{"compound": "NbVTe4", "space_group": "P-3m1", "system": "4 + 4 superlattice", "method": "PBEsol+DMFT", "largest lasting moment of a d shell in the paramagnet [μB]": 1.086, "largest instantaneous moment of a d shell [μB]": 2.172, "mass enhancement of the quasiparticles": 1.690}
{"compound": "cubic monocalcium silicate perovskite", "space_group": "No. 221", "method": "r²SCAN", "hole mass (harmonic mean over directions) [m_e]": 0.885}
{"compound": "Mo3Nb2Ta4W3", "space_group": "No. 166", "system": "2:2 superlattice", "method": "r²SCAN", "density [g/cm³]": 13.85, "mean distance to the nearest neighbour [Å]": 2.784, "lattice constant a [Å]": 5.269, "lattice constant c [Å]": 52.33, "mean distance from Mo to its 6 nearest neighbours [Å]": 2.637, "mean distance from W to its 6 nearest neighbours [Å]": 2.648}
{"compound": "Co6NiPt", "space_group": "No. 123", "system": "1:1 superlattice", "method": "EAM (force field)", "volume [Å³ per atom]": 12}
{"compound": "CdN4NiSn2", "space_group": "No. 82", "system": "1:1 superlattice", "method": "SevenNet-l3i5 (machine-learned potential)", "shear modulus (Hill average) [GPa]": 33.43, "Young's modulus (Hill average) [GPa]": 92.30, "highest zone-centre vibration of the computed cell [cm⁻¹]": 577.8, "Poisson's ratio (Hill average)": 0.380, "longitudinal speed of sound in a polycrystal [km/s]": 5.154, "transverse speed of sound in a polycrystal [km/s]": 2.264}
{"compound": "Pd4Au", "space_group": "Immm", "method": "EAM (force field)", "elastic Debye temperature [K]": 238.7}
{"compound": "FePd2Ag", "space_group": "P4/mmm", "method": "r²SCAN", "net moment [μB per atom]": 1.0}
{"compound": "Hf4Ir3Rh3", "space_group": "Cmmm", "system": "1 + 1 superlattice", "method": "r²SCAN", "density [g/cm³]": 15.90, "mean distance to the nearest neighbour [Å]": 2.699, "lattice constant a [Å]": 4.664, "lattice constant b [Å]": 15.34, "lattice constant c [Å]": 4.670, "mean distance from Rh to its 14 nearest neighbours [Å]": 2.982}
{"compound": "Mn2SSe2", "system": "sheet, two layers, turned 180°, Se over Se", "method": "HSE12s", "density of states within about 0.2 eV of the Fermi level [states/eV per atom]": 0.238, "spin polarisation near the Fermi level [%]": 100, "largest spin moment on one atom [μB]": 4.353}
{"compound": "FeNi2", "space_group": "No. 164", "method": "RPA@PBEsol", "remark": "doubtful: it includes the strain energy of another functional's geometry", "energy of formation [eV per atom]": 0.0}
{"compound": "AgLaPd2Al2", "space_group": "P-3m1", "method": "r²SCAN", "volume [Å³ per atom]": 19}
{"compound": "BaCaMgSr", "space_group": "No. 6", "system": "2:2 superlattice", "method": "MACE-MPA-0 (machine-learned potential)", "volume [Å³ per atom]": 45}